{"compound": "Cs2SrCaBr6", "space_group": "C2/m", "method": "r2SCAN+rVV10", "volume [Å³/atom]": 36.5}
{"compound": "TlInS2", "space_group": "Cm", "method": "HSE06 with spin-orbit coupling", "excess of the least direct gap over the band gap by HSE06 with spin-orbit coupling [eV]": 0.24, "narrowing of HSE06's band gap by spin-orbit coupling [eV]": 0.09}
{"compound": "CdFe3S4", "space_group": "P-43m", "method": "r2SCAN", "density [g/cm³]": 4.09, "energy above competing phases [meV/atom]": 75, "cohesive energy [eV/atom]": 3.90}
{"compound": "LuIrBe", "space_group": "P6_3/mmc", "method": "r2SCAN", "volume [Å³/atom]": 16.6}
{"compound": "Ba2SiSe4", "space_group": "P2_1/m", "method": "r2SCAN+rVV10", "net magnetic moment [μB/atom]": 0.00}
{"compound": "ordered In0.2Al0.8P", "space_group": "Pna2_1", "method": "r2SCAN", "electronic permittivity by r2SCAN": 7.77}
{"compound": "YThBi", "space_group": "P4/nmm", "method": "r2SCAN+rVV10", "formation energy [eV/atom]": -0.59}
{"compound": "MgCuGe", "space_group": "Pnma", "method": "r2SCAN", "density [g/cm³]": 5.55, "cohesive energy [eV/atom]": 3.33, "states at Fermi level [per eV per atom]": 0.307}
{"compound": "GdCu2Ge2", "space_group": "I4/mmm", "method": "r2SCAN+rVV10", "net magnetic moment [μB/atom]": 0.00}
{"compound": "LiTcO4", "space_group": "Fd-3m", "method": "a learned potential, quasi-harmonic to first order, on a structure that the potential relaxed and DFT didn't", "mean linear thermal expansion at 300 K by a learned potential [10⁻⁶/K]": 17.3, "mean linear thermal expansion from 300 to 1000 K by a learned potential [10⁻⁶/K]": 19.8, "mean Grüneisen parameter at 300 K by a learned potential": 0.93, "thermal pressure coefficient at 300 K by a learned potential [MPa/K]": 2.13, "thermal expansion along a at 300 K by a learned potential [10⁻⁶/K]": 17.3, "thermal expansion along b at 300 K by a learned potential [10⁻⁶/K]": 17.3}
{"compound": "Lu3InS6", "space_group": "Fdd2", "method": "r2SCAN", "shear modulus [GPa]": 32, "Young's modulus [GPa]": 81}
{"compound": "BaCoIO6", "space_group": "C2/m", "method": "r2SCAN+U", "formation energy [eV/atom]": -1.24}
{"compound": "CuTaTe2Se", "space_group": "Pnma", "method": "r2SCAN+D4", "volume [Å³/atom]": 24.5}
{"compound": "LaGaN2", "space_group": "I-42d", "method": "r2SCANh", "formation energy [eV/atom]": -0.98}
{"compound": "CuZn2GaSe4", "space_group": "I-4", "method": "r2SCANh", "formation energy [eV/atom]": -0.76}
{"compound": "NbI2Cl2", "space_group": "Immm", "method": "r2SCAN", "electronic permittivity by r2SCAN": 5.99}
{"compound": "U2PS", "space_group": "R-3m", "method": "r2SCAN", "volume [Å³/atom]": 22.5}
{"compound": "Ti5ReMn2", "space_group": "I4/mmm", "method": "r2SCAN", "largest atomic moment [μB]": 3.14, "magnetisation [T]": 0.08, "size of the spin polarisation at Fermi level [%]": 63}
{"compound": "Ba2BiInSe5", "space_group": "Cmc2_1", "method": "r2SCAN+rVV10", "net magnetic moment [μB/atom]": 0.00}
{"compound": "LiNbS2", "space_group": "P6_3/mmc", "method": "HSE06+D3", "computed least direct gap [eV]": 2.15, "density [g/cm³]": 4.66, "energy above competing phases [meV/atom]": -109}
{"compound": "URuRhZn", "space_group": "P4/nmm", "method": "r2SCAN", "computed band gap [eV]": 0.00}
{"compound": "orthorhombic CrVO4", "space_group": "Cmcm", "method": "HSE06", "computed least direct gap [eV]": 3.98}
{"compound": "KCaBiI6", "space_group": "P312", "method": "vdW-DF-cx", "volume [Å³/atom]": 45.1}
{"compound": "LiRh", "space_group": "Pm-3m", "method": "r2SCAN", "largest atomic moment [μB]": 0.37, "magnetisation [T]": 0.18, "size of the spin polarisation at Fermi level [%]": 35, "lead of parallel spins over the best other order [meV per magnetic atom]": 3}